Simulation summary

| formula | symmetry | case | method | remark | result | expt. |
|---|---|---|---|---|---|---|
| La$_{2}$Se$_{3}$O$_{9}$ | Pnma, #62 | N at the O position ($\mathrm{N_{O}}$), on the 8d position, fractional coordinates 0.07, 0.04, 0.85 | r2SCAN with HSE06 band edges | further charges may be stable | E(3+/2+) - E$_{VBM}$ 0.51 eV; E$_{CBM}$ - E(3+/2+) 4.54 eV; E(2+/+) - E$_{VBM}$ 1.02 eV; E$_{CBM}$ - E(2+/+) 4.03 eV; E(+/-) - E$_{VBM}$ 1.90 eV; E$_{CBM}$ - E(+/-) 3.15 eV | - |
| wurtzite ZnO | P63mc | Mg on Zn's site next to Na on Zn's site | r2SCAN meta-GGA | - | E(d = 4.56 Å) − E(nearest pair) for q = -1 (lowest found) -0.01 eV | - |
| NbAg$_{3}$Se$_{2}$S$_{2}$ | Cmm2, #35 | F at the S position ($\mathrm{F_{S}}$) | HSE06 hybrid DFT | - | E(+/0) - E$_{VBM}$ 1.22 eV; E$_{CBM}$ - E(+/0) 1.07 eV; E(0/-) - E$_{VBM}$ 1.91 eV; E$_{CBM}$ - E(0/-) 0.38 eV | - |
| NiPtF6 | R-3 | (01-12) surface, ending in half a plane of F over 2 F and NiPt, from the bulk band edges | r2SCAN+U | - | ionization potential 8.99 eV | - |
| PtCuIn4 | P4/mmm | (001) surface, ending in 2 In over Pt | r2SCAN meta-GGA | - | WF 3.64 eV | - |
| In$_{2}$O$_{5}$P (01$\bar{1}$) | P$\bar{1}$, #2 | O termination above O and In | r2SCAN meta-GGA | - | height of occupied surface states above the valence-band maximum (VBM) 0.21 eV; isotropic part of the surface stress tensor (positive for tension) 0.0 N/m | - |
| Co$_{3}$Mg$_{2}$O$_{8}$ (010) | P$\bar{1}$, #2 | O termination above O and Mg, from the bulk band edges | r2SCAN+U | - | EA 5.59 eV | - |
| LaFe3(BO3)4 | R32 | (11-23) surface, ending in O over 2 O and LaO, from the bulk band edges | HSE06 hybrid DFT | - | EA 3.77 eV | - |
| Magnéli phase V$_{5}$O$_{9}$ (10$\bar{2}$) | - | half a plane of O termination above 2 O and O | r2SCAN meta-GGA | - | outward displacement of the outermost O atoms relative to the slab centre -0.01 Å | - |
| AlInZnTe$_{3}$Se (001) | P1, #1 | half a plane of In termination above Te, from the bulk band edges | r2SCAN+rVV10 | - | ionization potential 5.11 eV | - |
| 2H-MoS$_{2}$ | P6$_{3}$/mmc, #194 | vacancy–P complex ($\mathrm{V_{S}}$–$\mathrm{P_{S}}$) | r2SCAN meta-GGA | - | binding energy (($\mathrm{P_{S}}$–$\mathrm{V_{S}}$)$^{-}$ formed from $\mathrm{P_{S}}^{-}$ + $\mathrm{V_{S}}^{0}$, positive means attraction) 0.05 eV | - |
| FeCaPN (001) | P4/nmm, #129 | CaN termination above P | r2SCAN meta-GGA | - | WF 2.10 eV | - |
| monoclinic TaRbO$_{3}$ | - | N at the O position ($\mathrm{N_{O}}$), lattice site 4i, frac. coords [0.12, 0, 0.45] | r2SCAN with HSE06 band edges | further charges may be stable | emission FWHM at room temperature for electron capture in charge state 0 0.75 eV | - |
| anatase (TiO$_{2}$) | - | H–N complex ($\mathrm{H_{i}}$–$\mathrm{N_{O}}$) | HSE06 hybrid DFT | N_O–H_i(+6) may not be converged | M$_{tot}$ (q = +6) 0 μB | - |
| SiO$_{2}$ (110) | I$\bar{4}$2d, #122 | O termination above Si | r2SCAN meta-GGA | - | surface energy γ 2.18 J m⁻² | SiO2 (amorphous): mean surface energy 0.259 J/m² (296 K, surface in air, HF solution calorimetry) |
| MoWS$_{4}$ | P$\bar{3}$m1, #164 | W monovacancy ($\mathrm{V_{W}}$), Δμ at the growth limit of lowest defect ΔH$_{f}$ | r2SCAN+rVV10 with HSE06 band edges | - | defect formation energy at mid-gap 3.80 eV | - |